{"formula": "Al2GaAs3", "sg": "R3", "xc": "optB88-vdW", "lowest zone-centre optic mode frequency (negative when imaginary) [cm^-1]": 55.94}
{"formula": "FeRh2In", "sg": "P4/mmm", "case": "-3% uniaxial strain along [100]", "xc": "MACE-MPA-0 (machine-learned potential)", "lowest zone-centre optic mode frequency (negative when imaginary) [cm^-1]": 103.6}
{"formula": "Cd4Co", "sg": "I4/m", "case": "+2.25% biaxial strain in the (001) plane", "xc": "r2SCAN", "remark": "doubtful", "lowest zone-centre optic mode frequency (negative when imaginary) [cm^-1]": 14.56}
{"formula": "Ga3B2P3Sb2", "sg": "R3m", "xc": "PBEsol", "lowest zone-centre optic mode frequency (negative when imaginary) [cm^-1]": 35.99}
{"formula": "MnCu4In", "sg": "F-43m", "case": "+3% uniaxial strain parallel to [110]", "xc": "PBEsol", "lowest zone-centre optic mode frequency (negative when imaginary) [cm^-1]": 72.59}
{"formula": "FeNiCu2", "sg": "P4mm", "xc": "EAM (force field)", "lowest zone-centre optic mode frequency (negative when imaginary) [cm^-1]": 125.8}
{"formula": "SrZrAu2", "sg": "P4/mmm", "case": "lattice parameters set to SrZrPd2 values", "xc": "PBEsol", "lowest zone-centre optic mode frequency (negative when imaginary) [cm^-1]": 73.67}
{"formula": "Ta2WO8", "sg": "Cm", "case": "+2.25% (001) biaxial strain", "xc": "HISS", "lowest zone-centre optic mode frequency (negative when imaginary) [cm^-1]": -348.9}
{"formula": "TiTaNb2", "sg": "Pmmm", "xc": "SevenNet-l3i5 (machine-learned potential)", "lowest zone-centre optic mode frequency (negative when imaginary) [cm^-1]": 88.91}
{"formula": "HfPb2GeO8", "sg": "Imm2", "xc": "r2SCAN", "lowest zone-centre optic mode frequency (negative when imaginary) [cm^-1]": 49.51, "average lattice thermal conductivity at 300 K [W m-1 K-1]": 9.130, "κ_l,avg (300 K, no isotope scattering) [W m-1 K-1]": 9.165}
{"formula": "NaYO2 (sodium yttrium oxide)", "sg": "P63/mmc", "xc": "r2SCAN", "lowest zone-centre optic mode frequency (negative when imaginary) [cm^-1]": 37.14, "ε_∞ (isotropic average)": 3.333, "isotropically averaged refractive index n(λ → ∞)": 1.826, "Δn (n_e − n_o)": -0.208}
{"formula": "Fr2CuAgTiS4", "sg": "C222", "case": "-2% uniaxial strain parallel to [010]", "xc": "r2SCAN", "lowest zone-centre optic mode frequency (negative when imaginary) [cm^-1]": 23.33, "ε_∞ (isotropic average)": 4.933, "isotropically averaged refractive index n(λ → ∞)": 2.221}
{"formula": "CaAg2Ge2", "sg": "I4/mmm", "case": "+2% uniaxial strain along [110], other dimensions held", "xc": "PET-MAD-S 1.6 (machine-learned potential)", "lowest zone-centre optic mode frequency (negative when imaginary) [cm^-1]": 55.24}
{"formula": "KAgF6", "sg": "R-3m", "case": "at p = 1.5 GPa", "xc": "LDA", "lowest zone-centre optic mode frequency (negative when imaginary) [cm^-1]": -67.79, "ε_∞ (isotropic average)": 3.520, "isotropically averaged refractive index n(λ → ∞)": 1.876}
{"formula": "Ti2RuMoN2", "sg": "Imm2", "xc": "PBEsol", "lowest zone-centre optic mode frequency (negative when imaginary) [cm^-1]": 173.9, "λ_e-ph": 0.314, "electronic mean free path at T = 300 K [nm]": 5.505}
{"formula": "Hf2WTiSi4", "sg": "Pmm2", "xc": "PBEsol", "lowest zone-centre optic mode frequency (negative when imaginary) [cm^-1]": 58.81}
{"formula": "TiAu2Sn", "sg": "P4/mmm", "xc": "LDA", "lowest zone-centre optic mode frequency (negative when imaginary) [cm^-1]": 56.31}
{"formula": "SrCu4P2", "sg": "R-3m", "xc": "r2SCAN", "lowest zone-centre optic mode frequency (negative when imaginary) [cm^-1]": 67.66}
{"formula": "Ir5RhSi4", "sg": "C2/m", "case": "+3.6% biaxial strain in the (001) plane, other dimensions held", "xc": "PET-OMat-S (machine-learned potential)", "lowest zone-centre optic mode frequency (negative when imaginary) [cm^-1]": 58.37}
{"formula": "ordered Ge0.5Sn0.5S0.75Se0.25", "sg": "R3m", "case": "+1.12% shear, axes [1-100] and [0001]", "xc": "PBEsol", "lowest zone-centre optic mode frequency (negative when imaginary) [cm^-1]": 26.49}
{"formula": "Co2Ga2Ge", "sg": "P-3m1", "xc": "HSE06", "lowest zone-centre optic mode frequency (negative when imaginary) [cm^-1]": 148.3}
{"formula": "HfZrSi", "sg": "P4/nmm", "xc": "HSE06", "lowest zone-centre optic mode frequency (negative when imaginary) [cm^-1]": 100.3}
{"formula": "YMnCo4", "sg": "F-43m", "xc": "SevenNet-0 (machine-learned potential)", "lowest zone-centre optic mode frequency (negative when imaginary) [cm^-1]": 99.67}
{"formula": "ε-indium(II) selenide", "case": "+2.4% uniaxial strain parallel to [0001]", "xc": "PET-OMAD-S+D3(BJ) (machine-learned potential)", "lowest zone-centre optic mode frequency (negative when imaginary) [cm^-1]": 20.88}